| formula | symmetry | functional | smallest centre-to-centre separation of a waveguide pair at λ = 1550 nm [nm] |
|---|---|---|---|
| HgMo<sub>3</sub>Se<sub>6</sub> | C2/m | MPB, on r2SCAN+rVV10 with the gap of HSE06 | 853 |
| PtSnS | Pca2<sub>1</sub> | MPB, on r2SCAN+rVV10 with the gap of HSE06 | 793 |
| LiBeSb | P6<sub>3</sub>mc | MPB, on r2SCAN with the gap of HSE06 | 1007 |
| OsB<sub>4</sub> | P4<sub>2</sub>/nmc | MPB, on r2SCAN with the gap of HSE06 | 988 |
| BeSb<sub>2</sub> | P4<sub>1</sub>2<sub>1</sub>2 | MPB, on r2SCAN with the gap of HSE06 | 985 |
| AgGeAsSe<sub>3</sub> | Cc | MPB, on r2SCAN with the gap of HSE06 | 964 |
| AgHg<sub>2</sub>AlSe<sub>4</sub> | I-42m | MPB, on r2SCAN with the gap of HSE06 | 1303 |
| Ag2Ge2Sb2Se5S | Pc | MPB, on r2SCAN with the gap of HSE06 | 905 |
| AgAl<sub>2</sub>P<sub>5</sub> | I-42m | MPB, on r2SCAN with the gap of HSE06 | 1100 |
| Cd<sub>4</sub>Te<sub>3</sub>Se | P-43m | MPB, on r2SCAN+rVV10 with the gap of HSE06 | 1447 |